We ran DFT (LDA) on the titanium tantalum vanadium carbide TiTaVC₃ (I4mm) and found that its near-Fermi-level density of states (DOS, window half-width ≈ 0.4 eV) is 0.437 states/eV per atom.

We ran DFT-PBE on a (100) slab of NiZnAl₂ intermetallic (P2₁/m) (18.6 Å slab) and found that its E_vac − EF is 4.12 eV.

We ran DFT-PBE on a Zn-for-Fe substitution (Zn_Fe) in C15 HfFe₂ (Fd3̄m) (1 out of 16) and found that its cell parameter a is 7.002 Å, its mean dopant-site bond length (CN = 6) is 2.518 Å and its volume change per atom is 0.357 %.

We ran DFT-PBE on TaNbO5 (Pmc21) and found that its volume is 17.8 A^3/atom.

We ran DFT (r2SCAN) on a Sb-for-Si substitution (Sb_Si) (site 2 of 2) in ordered Ge₀.₅Si₂.₅N₄ (I4̄) (1 out of 10) and found that its total magnetic moment per cell is 1 μB and its maximum local spin moment is 0.182 μB.

We ran DFT-PBE on the (110) bismuth tantalate surface (I4₁/amd) (10.6 Å slab) and found that its E_vac − E_CBM is 4.33 eV.

When a (001) surface slab of CuAl₅ intermetallic (parent-cubic {111} orientation, thickness of about 13 Å, with replacement of the outermost aluminum by magnesium) is calculated with DFT-PBEsol, the E_vac − EF is 3.53 eV.

When the (112̄0) Ba₂PCl surface (R3̄m) (11.4 Å slab) is calculated with DFT-PBE (remark: doubtful: it includes the strain energy of another functional's geometry), the surface energy is 0.59 J/m².

When ordered Hf₀.₅Ti₀.₅O₂ (P2₁) is calculated with vdW-DF, the calculated maximum gap around the Fermi energy is 2.524 eV and the calculated electronic gap between occupied and empty levels is 2.524 eV. When Hf0.5Ti0.5O2 (orthorhombic, Pbcn) is measured, the optical gap is 3.42 eV (film, as deposited, indirect allowed transition, XPS Hf:Ti 0.48:0.52, optical absorption).

We ran DFT (r2SCAN) on a neutral S antisite on the Pb site (S_Pb) in lead tin sulfide PbSnS₂ (Amm2) (cell size N_atoms = 24) and found that its calculated electronic gap between occupied and empty levels is 0.126 eV.

When the (001) beta-cobalt surface (12.1 Å slab) is calculated with DFT-PBEsol, the near-Fermi-level density of states (DOS, window half-width ≈ 0.2 eV) is 1.134 states/eV per atom, the spin polarization near EF is -75.03 % and the maximum local spin moment is 1.881 μB.

When ordered AlSb₀.₅As₀.₅ (Pmc2₁) is calculated with DFT-PBE, the formation energy from the elements is -0.30 eV per atom.